DFT results

Task: estimate the LDA result for In2PbICl5 (space group P1, triclinic) (remark: doubtful: it includes the strain energy of another functional's geometry).
Answer: mixing energy relative to In2PbI6 and In2PbCl6 in the R3 structure 10.73 meV/atom